Calculated properties

Crystal & Space group & Case & expt. & Functional & Remark & Result \\
\hline
Ni2AuSn & P4/mmm & - & - & DFT (PBE) & - & D(E) averaged from about 0.2 eV below to about 0.2 eV above E_F 0.630 states/eV per atom; average band velocity magnitude at E_F 3.647 10⁵ m/s; Voigt–Reuss–Hill shear modulus 40.81 GPa; VRH-averaged elastic modulus E 112.0 GPa; elastic constant C11 219.3 GPa; elastic constant C12 87.60 GPa \\
rutile VO2 & P42/mnm & +2.25% biaxial strain in the (110) plane, other dimensions held & - & DFT (PBEsol) & - & total magnetic moment per atom 0.3 μB per atom \\
Na2HgO2 & I4/mmm & +1.2% shear deformation between [100] and [001] & - & PET-OMat-S (machine-learned potential) & without LO-TO splitting & highest optical phonon frequency at Γ 610 cm⁻¹ \\
WSSe & P-6m2 & under an applied pressure of 1.5 GPa & - & GFN1-xTB (tight binding) & - & volume per atom 17 Å³ per atom \\
ordered HgCl0.5I0.5 & I4mm & - & - & SevenNet-0+D3(BJ) (machine-learned potential) & - & ΔH_f -0.6 eV/atom \\
IrMn & P4/mmm & uniaxially strained by +3% along [110] & - & DFT (PBE) & - & D(E) averaged from about 0.2 eV below to about 0.2 eV above E_F 0.933 states/eV per atom; average band velocity magnitude at E_F 5.090 10⁵ m/s; spin polarization near the Fermi level 17.54 % \\
LiZn2InS4 & I-42m & under an applied pressure of 0.5 GPa & - & HSE06@PBE & - & calculated VBM–CBM gap 3.1 eV \\
ordered Hg0.8Zn0.2Te & R3m & - & - & PET-MAD-S 1.6 (machine-learned potential) & - & ΔH_f -0.3 eV/atom \\
NbMoIr3Co3 & Pm & - & - & MACE-MPA-0 (machine-learned potential) & - & ΔH_f -0.3 eV/atom \\
tin(IV) oxide (SnO2) & Fddd & - & SnO2 (rutile, P42/mnm): electron mass = 0.24 m_e & DFT (PBEsol) & - & effective mass of electrons 0.37 m_0 \\
ordered Ge0.5Si0.5C & P-6m2 & uniaxially strained by +0.5% along [0001] & - & PBE+D3(BJ) & - & hole effective mass m_h* harmonically averaged over directions 0.524 m_0 \\
NbOCl3 & P-421m & +3.6% uniaxial strain along [100], other dimensions held & - & r²SCAN+D3(BJ) & doubtful: the differences between the cells may be largely numerical noise or rounding & effective mass of electrons 6.31 m_0 \\